Simulation summary

r2SCAN gives an O dangling bond (backed by one Si) with added OH near the interface of SiO2 on Si0.75Ge0.25(001) strained to Si (d_int = 5.4 Å (in a-SiO2, from interface #1)) (remark: one site in one model; shallow levels aren't counted; a lower structure may be missing) a stable charge across the gap of Si0.75Ge0.25 of 0.00 e.